First-principles data

With r2SCAN+U, we obtain for NaCuMnO4 (sodium copper manganese oxide) in P21/m a mass density of 4.28 g/cc.

With r2SCAN, we obtain for KMnRhS3 (potassium manganese rhodium sulfide) in R-3m a mass density of 4.01 g/cc, an energy relative to competing phases of 38 meV per atom and a cohesion energy of 4.06 eV/atom.

Calculations on pyrite-type PbO2 with r2SCAN yield a mass density of 10.28 g/cc, an energy relative to competing phases of 35 meV per atom, a cohesion energy of 3.76 eV/atom and a N(E_F) of 0.04 per eV per atom. Measurements on PbO2 (P42/mnm) find a cohesive energy of 3.34 eV per atom (heats of formation). Measurements on PbO2 (phase not stated) find a density of 9.375 g/cm³ (tetragonal).

With r2SCAN+rVV10, we obtain for KH3PO4F in P1 a mass density of 2.17 g/cc and a cohesion energy of 4.32 eV/atom.

Calculations on GeTe in P63mc with r2SCAN+D4 yield a mass density of 5.61 g/cc, an energy relative to competing phases of 56 meV per atom and a N(E_F) of 0.07 per eV per atom. As measured, GeTe (rhombohedral, low-temperature, R3m) has a density of 6.29 g/cm³ (x-ray density).

With r2SCAN+U, we obtain for Na2FeO4 (sodium iron oxide) in Fd-3m a mass density of 3.22 g/cc and an energy relative to competing phases of 180 meV per atom.

Calculations on NaCu4S4 (sodium copper sulfide) in P-3m1 with r2SCAN yield a mass density of 4.46 g/cc, a cohesion energy of 3.64 eV/atom and a N(E_F) of 0.24 per eV per atom.

Calculations on Ta3Ir15B2 (tantalum iridium boride) in Cm with PBE yield a mass density of 20.22 g/cc, an energy relative to competing phases of 42 meV per atom, a cohesion energy of 7.76 eV/atom and a N(E_F) of 0.65 per eV per atom.

Calculations on La4Si2Bi in Cc with r2SCAN yield a mass density of 6.30 g/cc, an energy relative to competing phases of 18 meV per atom, a cohesion energy of 4.78 eV/atom and a N(E_F) of 0.83 per eV per atom.

Calculations on Al2(HPO4)(H2PO4)(PO4) in P1 with r2SCAN yield a mass density of 2.15 g/cc, an energy relative to competing phases of 23 meV per atom and a cohesion energy of 5.27 eV/atom.

Calculations on Rb2Ga2SeS3 in Cm with r2SCAN+rVV10 yield a mass density of 3.52 g/cc, an energy relative to competing phases of 53 meV per atom and a cohesion energy of 3.64 eV/atom.

With r2SCAN, we obtain for LiIrTe2 (lithium iridium telluride) in P-3m1 a mass density of 8.56 g/cc.

With r2SCAN, we obtain for Ba2CdTe3 (barium cadmium telluride) in Pnma a mass density of 5.56 g/cc, an energy relative to competing phases of 9 meV per atom and a cohesion energy of 3.59 eV/atom.

With r2SCAN, we obtain for La3Pt3As2P in P-3m1 a mass density of 9.87 g/cc, an energy relative to competing phases of 10 meV per atom, a cohesion energy of 5.71 eV/atom and a N(E_F) of 0.24 per eV per atom.

With r2SCAN+rVV10, we obtain for Nb4SiTe4 in I4/mmm a mass density of 5.24 g/cc, an energy relative to competing phases of 36 meV per atom, a cohesion energy of 5.33 eV/atom and a N(E_F) of 0.19 per eV per atom.

With r2SCAN, we obtain for Ta2O5 (tantalum oxide) in Pmmm a mass density of 7.50 g/cc, an energy relative to competing phases of 114 meV per atom and a cohesion energy of 7.28 eV/atom. In the lab, Ta2O5 (orthorhombic) shows a density of 8.02 g/cm³ (theoretical density). In the lab, Ta2O5 (phase not stated) shows a cohesive energy of 7.16 eV per atom (atomization enthalpy at 298 K, from measured heats, thermochemical cycle).

Calculations on Ca5Se4I2 in P-3m1 with r2SCAN+rVV10 yield a mass density of 3.97 g/cc, an energy relative to competing phases of 10 meV per atom and a cohesion energy of 4.45 eV/atom.

Calculations on Li2AlB2 (lithium aluminum boride) in P-6m2 with PBE yield a mass density of 1.67 g/cc, an energy relative to competing phases of 111 meV per atom, a cohesion energy of 3.94 eV/atom and a N(E_F) of 0.25 per eV per atom.

With PBE, we obtain for sudburyite (PdSb) a mass density of 8.96 g/cc, an energy relative to competing phases of -33 meV per atom, a cohesion energy of 3.63 eV/atom and a N(E_F) of 0.45 per eV per atom. In experiments on PdSb (P63/mmc), the density is 9.37 g/cm³ (sudburyite, directly measured).

With r2SCAN+rVV10, we obtain for VMnNi6 in Cmmm a mass density of 8.73 g/cc, a cohesion energy of 4.89 eV/atom and a N(E_F) of 0.829 per eV per atom.

With r2SCAN, we obtain for Ba3Fe2F10 (barium iron fluoride) in I4/mmm a mass density of 5.07 g/cc and a cohesion energy of 5.08 eV/atom.

Calculations on NbMnSi (niobium manganese silicide) in P-62m with r2SCAN yield a mass density of 6.78 g/cc, an energy relative to competing phases of 11 meV per atom, a cohesion energy of 5.38 eV/atom and a N(E_F) of 0.56 per eV per atom.

Calculations on CuBrCl in Cm with r2SCAN yield a mass density of 3.94 g/cc, an energy relative to competing phases of 0 meV per atom and a cohesion energy of 2.77 eV/atom.

Calculations on LaFeAsN in P4/nmm with r2SCAN yield a mass density of 5.99 g/cc, a cohesion energy of 4.81 eV/atom and a N(E_F) of 0.605 per eV per atom.